Computed values

| Formula | Space group | System | Functional | Remark | Result |
|---|---|---|---|---|---|
| SrLaAsSe | R3m | Y on Sr's site | HSE06 | - | transition level above valence band (+1/0) 1.35 eV; transition level below conduction band (+1/0) 0.02 eV |
| zinc beryllium selenide (ZnBe3Se4) | #215 | selenium vacancy defect | r2SCAN with HSE06 band edges | further charges may be stable | emission width at 300 K (electron capture at charge +2) 0.47 eV |
| barium gallium oxide (Ba3GaO) | #62 | (100) facet, Ba-terminated, with BaGaO beneath | r2SCAN+rVV10 | - | outer atoms move out from slab middle (Ba) -0.41 Å |
| ordered CdTe0.75S0.25 | #25 | tellurium-on-cadmium antisite, 1a site (0, 0, 0), most favorable growth conditions for the defect | r2SCAN+rVV10 with HSE06 band edges | - | formation energy with Fermi level at valence band top (charge +3) 1.48 eV; formation energy with Fermi level at valence band top (charge +2) 0.86 eV; formation energy with Fermi level at valence band top (charge +1) 1.07 eV; formation energy with Fermi level at valence band top (charge 0) 1.63 eV; formation energy with Fermi level at valence band top (charge -1) 2.89 eV; formation energy with Fermi level at valence band top (charge -2) 4.26 eV |